- clean Cu(111), ordered monolayer of the carboxylic acid C7HF5O2 (R-COOH → RCOO* + ½ H2, R = pentafluorophenyl): r²SCAN+rVV10 on rev-vdW-DF2 geometries (remark: this kind of calculation missed its lab check) packing density with the lowest energy per molecule (out of 2.6, 3.04 and 3.64) 3.64 molecules/nm²
- clean Mo(110), ordered monolayer of the alkyne C14H26 (R-C≡CH → RCC* + ½ H2, R = dodecyl): BEEF-vdW on rev-vdW-DF2 geometries (remark: this kind of calculation missed its lab check) packing density with the lowest energy per molecule (out of 3.58, 4.09 and 4.77) 3.58 molecules/nm²